crystal  symmetry  system  method  remark  result
out-diffusion of nitrogen at the stepped (211) surface of rhodium  -  7 N adatoms per cell (9.9 per nm²), the least tightly bound one going from its lowest-energy absorbed state 2.15–4.3 Å deep to the lowest-energy one up to 2.15 Å deep, the rest staying on the surface  r²SCAN+rVV10 on rescaled rev-vdW-DF2 geometries  not checked against measurements; the slab may have a lower magnetic state; metastable, as a structure with another adatom moved lies lower; a whole plane shifted sideways, so it may depend on the slab's size  overall classical barrier height (ZPE excluded) 0.96 eV
LaF3(0001)  -  reaction La(CH3CN)2* + 3 F* → La vacancy + LaF3(CH3CN)2(g) at a top La atom (originally bonded to 9 F), 1.33 nm² cell  HSE06-D3(BJ)//r²SCAN+rVV10  not checked against measurements; a state may be metastable  desorption energy of the volatile etch product 5.07 eV
the aqueous equilibrium [Bi(C4H5O6)(H2O)7]²⁺ ⇌ [Bi(C4H4O6)(H2O)5]⁺ + 2 H2O + H⁺  -  ligand, in any protonation state: L-tartrate  ωB97M-V/SMD//B3LYP-D4 with no outer waters and a literature proton hydration energy  this method missed its lab check; the method's mean absolute error on like measurements is 4.1 log units  acid dissociation constant (pKa) at 25 °C -5.9; Δ_rG° at 25 °C -33.7 kJ mol⁻¹
Ru(0001) + 1/4 ML O (hcp hollows, 2×2)  -  band of the antisymmetric C-H stretch of CH3 bonded to Al (2 modes per cell) at the reacting site after the step AlMe3 → AlMe2* + Me*, cell area 1.0 nm²  GGA-PBEsol  such values missed their lab check in r2SCAN+rVV10; the product may have lower forms  intensity-weighted harmonic frequency ΣI_iω_i/ΣI_i 3037 cm-1
MgZnO2  Pmc21  K on Zn's site, an ordered alloy  DD-RSH-CAM  this method missed its lab check on levels  FWHM at 300 K of the luminescence from electron capture by a centre of charge 0 0.69 eV
Si-N cleavage reaction in the SiN_x wet etch by aqueous H3PO4 (model cluster Si(OH)3-NHSi(NH2)3)  -  3 additional explicit water molecules, 1 M etchant, associative pathway, not the lowest path found  LC-ωPBE-D3(BJ)/SMD//B3LYP-D4  this method missed its lab check; ωB97M-V's Si-N barriers are far below those from measured etch rates  Gibbs energy of activation at 25 °C taken as the largest increase from the reactants or any preceding minimum 46.9 kJ mol⁻¹
Ga-site-doped GaSb (F-43m) with 2.7×10²⁰ Mg atoms per cm³ (1.56% of that sublattice)  -  ordered neutral dopants, r2SCAN+rVV10 lattice parameters of the pristine host, spin-orbit coupling neglected  LAK on r²SCAN geometries  not checked against measurements  VBM position above E_F in the charged, jellium-compensated undoped cell with the same hole count 0.164 eV
gaseous RhBr  -  name: rhodium monobromide  G0W0@ωB97X-D3(BJ)//ωB97X-D3(BJ)  not checked against measurements  electron binding energy of occupied level 1, numbered downward from the highest with degenerate levels taken together 8.8 eV; electron binding energy of occupied level 2, numbered downward from the highest with degenerate levels taken together 9.1 eV; electron binding energy of occupied level 3, numbered downward from the highest with degenerate levels taken together 9.6 eV; electron binding energy of occupied level 4, numbered downward from the highest with degenerate levels taken together 9.9 eV; electron binding energy of occupied level 5, numbered downward from the highest with degenerate levels taken together 10.7 eV; electron binding energy of occupied level 6, numbered downward from the highest with degenerate levels taken together 10.9 eV
Ge(100)-p(2×2) (clean, buckled dimers)  -  surface Ge atom (bonded to 3 Ge, and to Zr of the adsorbate; 0.4 Å below the adsorbate-free surface's top heavy atom; one of 2 alike) beside the adsorbed product of the step ZrCl4 → ZrCl3* + Cl*, θ = 0.78 nm⁻²  PBEsol ΔSCF on r²SCAN+rVV10 geometries  its lab check passed, but had no case like this; a 3p hole stands in for the 3d one; the product may have lower forms  binding energy E_b of the germanium 3d5/2 level with respect to the vacuum level of the surface without adsorbates (calibrated to one measured line) 33.38 eV; ΔE_B(Ge 3d5/2) relative to the substrate line -0.45 eV
titanium disilicide  Cmcm  vacancy-assisted Os migration, on the Ti site, paired with a V_Ti, axes a < c < b  r²SCAN  -  QTAIM charge of Os in the ground-state configuration -1.30 e; local magnetic moment on Os in the most stable configuration 0 μB; relaxation volume in the lowest-energy state -4.9 Å3; shortest Os-Si distance in the lowest-energy state 2.44 angstrom
near-interface oxygen interstitial in HfO2/SiO2/strained Si0.75Ge0.25(001) (lattice-matched in plane to Si)  -  0.0 Å into the Si0.75Ge0.25 from interface 1, the upper (001) face of Si0.75Ge0.25 against SiO2, bonded to 2 Si at charge 0, bonded to 2 Si at charge -2  HISS  one site in one model; its rebonding leaves an atom further out short of a bond; the defect moves or rebonds away from this site; not converged with the cell's size; the same calculation in HSE06 missed its lab check  spacing of the (q/q−1) and (q+1/q) charge transition levels, U_eff = ε(q/q−1) − ε(q+1/q), at q = -1 -2.12 eV
hydroxylated (-111) surface of monoclinic HfO2 with 2.3 terminal OH/nm² and 2.3 bridging OH/nm²  -  band of the antisymmetric Hf-O stretch of O bonded to three Hf and Ti (mixed with the Hf-O stretch of O bonded to Hf and Ti; Ti-O stretch of O bonded to three Hf and Ti; one mode per cell) at the reacting site after the step O-H* + TiCl4 → O-TiCl3* + HCl, cell area 1.3 nm²  GGA-PBEsol  not checked against measurements; the product may have lower forms; less sure, as it couples to atoms that were held; rough, from few k-points  per-cell infrared absorption intensity summed over x and y in the surface plane 210 km/mol
the aqueous cleavage of the Ge-H bond of GeH2(GeH3)-H (a cluster model of germanium) by HF with H3O⁺  -  3 further explicit waters, etchant at 1 mol/L, its parts already together, direct path with no adduct  ωB97M-V/SMD//B3LYP-D4  this method missed its lab check  G(reactant complex) − G(separated reactants) at 25 °C 30.1 kJ mol⁻¹; G(TS) − ΣG(isolated reactants) at 25 °C for Ge–F formation and Ge–H scission with transfer of 3 H 134.5 kJ mol⁻¹; free energy of the product complex with respect to the isolated reactants at 25 °C 6.5 kJ mol⁻¹
amorphous In-Ga-Zn-O (In:Ga:Zn = 1:2:1)  -  O atom (bonded to 1 In, 1 Ga and 1 Zn; 2.90 Å from the defect) at interstitial H (charge -1; as H on metal; nearest metals Ga at 1.6 Å, Zn at 2.6 Å, Ga at 2.8 Å, Zn at 2.9 Å and In at 3.0 Å)  r²SCAN  not checked against measurements; a learned potential made the glass; usually not the lowest form at this charge; includes a lasting rearrangement of the glass; without the cell's charged background, about 0.2 eV higher per unit of positive charge; with the core hole its sign may differ  initial-state contribution to the O 1s binding energy shift from the average over O atoms in the defect-free film -0.01 eV; O 1s binding energy shift without final-state effects, relative to the same atom in the absence of the defect -0.12 eV
initially bare tetragonal SrTiO3(001), SrO-ended, after replacing 2.5 O per nm² by 2 Br each  -  reaction O(surface) + 2 HBr(g) → 2 Br(surface) + H2O(g), 1.21 nm² cell  rev-vdW-DF2//r²SCAN+rVV10  not checked against measurements; a rebuilt layer, which a real surface needn't reach  mean reaction energy between zero coverage and this coverage -2.98 eV; average reaction energy from 0.8 per nm² to this coverage -2.67 eV
CaMgSi2O6 in non-crystalline form  -  one N2 molecule, at one cell's bottleneck, in a ring of 2 Mg, 4 Si and 6 O atoms, centred 1.74 Å from the nearest atom of the undisturbed glass, closest contact N to Mg 2.38 Å  r²SCAN+rVV10  a learned potential made the glass; bonds of the glass change  hop distance over the barrier 2.0 angstrom; maximum host-atom displacement between the endpoints of the migration step 0.8 angstrom; single-jump E_a from the less stable side (coarser settings) 0.14 eV; ΔE‡ for that one hop from the deeper to the shallower site (coarser settings) 0.16 eV
amorphous Ga-Zn oxide (Ga:Zn = 1:1)  -  O atom (bonded to 1 Ga and 2 Zn at 1.81 to 1.90 Å), defect-free, quenched sample 7  LAK on r²SCAN geometries  such values missed their lab check; a learned potential made the glass  electric quadrupole coupling constant C_Q of the O-17 nucleus 4.04 MHz
tantalum phosphide  I41md  freestanding (001) thin film (t = 0.57 nm), 4-atomic-layer asymmetric slab, ordered Cl adsorption on the Ta-terminated top side at 9 × 10¹⁴ atoms/cm², 300 K, conduction along the high-conductance in-plane <100> axis  RPBE on rescaled r²SCAN geometries  not checked against measurements; for the clean film: functionals differ widely on its moments  ballistic conductance normalized to the clean-film value in the same crystallographic direction 1.11
amorphous indium gallium oxide with an atomic In:Ga ratio of 2:1  -  In atom (bonded to 6 O; 3.80 Å from the defect) at an O vacancy holding one H (charge +1; as H on metal; the missing O was bonded to 2 In and 2 Ga; nearest metals In at 1.9 Å, Ga at 2.0 Å, In at 2.1 Å, Ga at 2.9 Å and Ga at 3.6 Å)  r²SCAN  not checked against measurements; a learned potential made the glass; includes a lasting rearrangement of the glass; without the cell's charged background, about 0.2 eV higher per unit of positive charge; with the core hole its sign may differ  initial-state contribution to the In 1s binding energy shift from the average over In atoms in the defect-free film 0.10 eV; In 1s binding energy shift without final-state effects, relative to the same atom in the absence of the defect -0.15 eV
hydroxylated (0001) surface of wurtzite ZnO with 5.6 bridging OH groups per nm²  -  band of the O-H stretch of hydrogen-bonded OH bonded to Hf and Zn (one mode per cell) at the reacting site after the step O-H* + HfCl4 → O-HfCl3* + HCl, cell area 1.1 nm²  rev-vdW-DF2  such values missed their lab check in r2SCAN+rVV10; the slab has an unscreened polarization field; the product may have lower forms  harm. freq. 1843 cm-1
ligand substitution [Co(H2O)6]³⁺ + C5H7O2⁻ → [Co(C5H7O2)(H2O)4]²⁺ + 2 H2O in water  -  ligand, in any protonation state: acetylacetonate  r²SCAN-D4/SMD//B3LYP-D4 with no outer waters  the same calculation in ωB97M-V/SMD missed its lab check; the method's mean absolute error on like measurements is 10.1 log units  binding constant expressed as log10 K at 25 °C 33.6
WO3(001) (monoclinic phase, bare surface)  -  etch step SOCl2(g) → 2 Cl (each on 1 W) + SO (on 1 O) (SOCl2 breaking its S-Cl bond), 1.08 nm² surface cell  transition-state theory on ωB97M-V//r²SCAN+rVV10  not checked against measurements  base-10 logarithm of the forward rate per unoccupied site in s⁻¹, from the gas at 1 Torr, 25 °C -2.2; base-10 logarithm of the forward rate per unoccupied site in s⁻¹, from the gas at 1 Torr, 250 °C -1.3; base-10 logarithm of the forward rate per unoccupied site in s⁻¹, from the gas at 1 Torr, 600 °C -0.6; log10 of the surface reaction rate constant in s⁻¹ at 25 °C, from the adsorbed state -0.5; log10 of the surface reaction rate constant in s⁻¹ at 250 °C, from the adsorbed state 4.8; log10 of the surface reaction rate constant in s⁻¹ at 600 °C, from the adsorbed state 7.6
amorphous In-Ga-Zn-O (In:Ga:Zn = 5:1:6)  -  metal atom (of those within 4 Å) whose 1s level changes most at interstitial H (charge +1)  LAK ΔSCF on r²SCAN geometries  not checked against measurements; a learned potential made the glass; some sites include a lasting rearrangement of the glass  1-standard-deviation spread of the In 3d XPS chemical shift over the 13 sites at which that atom is indium 0.29 eV
Cl-modified Al(111) (10.9 Cl nm⁻² added to the bare surface)  -  recoil ejection of AlCl2 from the surface, 3.154 eV recoil of AlCl2 as a whole along the outward surface normal, 2 Al-Cl bonds to the surface, Al 1.96 Å below the highest atom, 0.83 nm² cell, 0 K, single trajectory, departing fragment = kicked atoms plus any ligands still attached, minus any atoms that broke away  r²SCAN molecular dynamics  -  rise of the departing fragment at 666.4 fs 3.50 angstrom